[HSE06] CaF2 [Fm-3m], Pd on Ca's site (remark: this charge state isn't settled): r_min(Pd–Ca), charge state q = -4 = 2.79 Å, displacement of Pd from the lattice site in charge state -4 = 1.23 Å